First-principles data

At the SCAN level, ordered Mg$_{0.4}$Hg$_{0.6}$O (space group I4/mmm) shows a DOS within ~0.2 eV of E$_F$ of 0.263 states/eV per atom.
According to GGA-PBEsol, HfFe$_5$ (space group F$\bar{4}$3m) has a DOS within ~0.2 eV of E$_F$ of 0.869 states/eV per atom, a spin polarisation in the vicinity of the Fermi level of -21.84 % and a largest atomic spin magnetic moment of 2.821 μ_B.
According to HSE, PdNi$_2$Sn$_4$ (space group R$\bar{3}$m) (at 12 GPa) has a DOS within ~0.2 eV of E$_F$ of 0.244 states/eV per atom.
At the r²SCAN level, SrPtGe3 (space group I4mm) shows a DOS within ~0.2 eV of E$_F$ of 0.320 states/eV per atom.
According to GAM, Ni2CuAl3 (space group Cmmm) has a DOS within ~0.2 eV of E$_F$ of 0.286 states/eV per atom.
At the r²SCAN level, Zn$_4$SnSe$_5$ (space group I4/mmm) shows a DOS within ~0.2 eV of E$_F$ of 0.190 states/eV per atom.
At the GGA-PBEsol level, ScGa2Al3 (space group P-4m2) shows a DOS within ~0.2 eV of E$_F$ of 0.487 states/eV per atom.
At the rVV10 level, TiSnTe$_4$ (space group P3m1) (+1.5% biaxial strain in the (0001) plane, other dimensions held) shows a DOS within ~0.2 eV of E$_F$ of 0.683 states/eV per atom, a strain energy of 3.676 meV atom⁻¹ and an avg. in-plane stress (+ = tension) of 1.208 GPa.
According to HSE, FeSi (space group Pm-3m) (+2% biaxial strain in the (001) plane) has a DOS within ~0.2 eV of E$_F$ of 0.047 states/eV per atom, a strain energy of 15.72 meV atom⁻¹ and an avg. in-plane stress (+ = tension) of 12.14 GPa.
At the SOGGA11 level, RuRhPt2Al4 (space group P4mm) shows a DOS within ~0.2 eV of E$_F$ of 0.286 states/eV per atom.
According to HSE, MoRuCu (space group I4mm) has a DOS within ~0.2 eV of E$_F$ of 0.616 states/eV per atom and an average Fermi velocity of 3.505 10⁵ m/s.
At the LDA level, ordered BaZnGe$_{0.5}$Sn$_{0.5}$ (space group P$\bar{6}$m2) shows a DOS within ~0.2 eV of E$_F$ of 0.295 states/eV per atom.
According to LDA, Al$_5$N$_3$As$_2$ (space group R3m) has a DOS within ~0.2 eV of E$_F$ of 0.263 states/eV per atom.
At the HSE level, ScMoB$_2$ (space group Amm2) shows a DOS within ~0.2 eV of E$_F$ of 0.299 states/eV per atom and an average Fermi velocity of 5.478 10⁵ m/s.
At the LDA level, Pt$_5$GaP (space group P4/mmm) (-3% uniaxial strain along [110]) shows a DOS within ~0.2 eV of E$_F$ of 0.196 states/eV per atom.
According to HSE, Z-phase TaCrN (space group P4/nmm) (+1% biaxial strain in the (100) plane) has a DOS within ~0.2 eV of E$_F$ of 0.271 states/eV per atom, a strain energy of 4.322 meV atom⁻¹ and an avg. in-plane stress (+ = tension) of 6.146 GPa.
According to AM05, NbGe$_2$ (space group Fddd) has a DOS within ~0.2 eV of E$_F$ of 0.388 states/eV per atom.
According to LDA (VWN), TiVRu2Si4 (space group P4/mmm) (on the lattice of TiVNi2Si4) has a DOS within ~0.2 eV of E$_F$ of 0.766 states/eV per atom, a spin polarisation in the vicinity of the Fermi level of 5.44 % and a largest atomic spin magnetic moment of 0.387 μ_B.
At the r²SCAN level, Sn$_2$Si (space group P$\bar{3}$m1) shows a DOS within ~0.2 eV of E$_F$ of 0.120 states/eV per atom.
At the vdW-DF3-opt2 level, TaW5 (space group Cmmm) shows a DOS within ~0.2 eV of E$_F$ of 0.391 states/eV per atom.
At the HSE level, InAl$_2$SbAs$_2$ (space group Immm) shows a DOS within ~0.2 eV of E$_F$ of 0.346 states/eV per atom.
According to optPBE-vdW, ordered PtSe$_{1.5}$Te$_{0.5}$ (space group P3m1) (+2% uniaxial strain along [1-100]) has a DOS within ~0.2 eV of E$_F$ of 0.316 states/eV per atom, a strain energy of 2.822 meV atom⁻¹ and a uniaxial stress (tension positive) of 2.018 GPa.
At the vdW-DF3-opt2 level, Ru$_2$PtNi (space group Cmmm) shows a DOS within ~0.2 eV of E$_F$ of 1.492 states/eV per atom and an average Fermi velocity of 3.570 10⁵ m/s.
According to r2SCAN+SOC, Ta$_4$Zr$_2$C$_3$ (space group P3m1) has a DOS within ~0.2 eV of E$_F$ of 0.669 states/eV per atom.